{"compound": "otherwise H-saturated Si(110) surface", "system": "band of the antisymmetric Ge-H stretch of GeH3 bonded to Si (one mode per cell) at the reacting site after the step GeH4(g) → GeH3* + H* (at two bonded surface atoms (bare Si and bare Si)), lateral cell size 1.3 nm²", "method": "DFT-PBEsol", "remark": "the product may have lower forms", "harmonic wavenumber [cm-1]": 2071}
{"compound": "amorphous SiO2 slab bearing 4.1 OH per square nanometer of surface", "system": "band of the bend of OH bonded to Si (mixed with the Si-O stretch of OH bonded to Si; motion of the slab's own bonds; the lower in wavenumber of 2 such; one mode per cell) at the reacting site before the step O-H* + O-SiH3* → (O)2SiH2* + H2 (earlier: SiH3(NiPr2) binds at O-H and loses NiPr2 as HNiPr2), lateral cell size 1.5 nm²", "method": "DFT-PBEsol", "remark": "such values missed their lab check in r2SCAN+rVV10; one small patch, and a learned potential made the glass", "harmonic wavenumber [cm-1]": 1051}